r2SCAN gives TiPdSn [P63/mmc] a cell volume per atom of 17 Å³ per atom.
r2SCAN predicts that zinc antimony nitride (Zn$_{2}$SbN$_{3}$) [Cmc2$_{1}$] (lattice parameters set to Zn$_{2}$PN$_{3}$ values) (remark: without LO-TO splitting) has a highest optical phonon frequency at Γ of 879 cm-1.
PBEsol predicts that YZr4O9 [P1] (at 2.5 GPa) (remark: without LO-TO splitting) has a highest optical phonon frequency at Γ of 659 cm-1.
r2SCAN gives Ga2 Ir1 Lu1 Ru1 [I$\bar{4}$m2] (lattice parameters set to LaRuIrGa$_{2}$ values) a ρλ along the c-axis of 87.39 10⁻¹⁶ Ω m².